DFT results

MS2 run on Mg₂CdHgZn₄Te₈ in Amm2 (remark: doubtful: it includes the strain energy of another functional's geometry) finished: ΔH_mix relative to MgCdZn₂Te₄ (I4̄2m) and MgHgZn₂Te₄ (I4̄2m) = 0.067 meV atom⁻¹